Simulation summary

| formula | symmetry | theory | signed distance to the hull of all other phases (positive above) [meV atom⁻¹] |
|---|---|---|---|
| tetragonal AlH6KMg | I4/mmm, #139 | r2SCAN | 60 |